Computed values

| crystal | system | theory | remark | substitution energy [eV] |
|---|---|---|---|---|
| B2 MnNi | Ge_Mn center, 1/16 substitution | r²SCAN+rVV10 | doubtful: it includes the strain energy of another functional's geometry | 0.31 |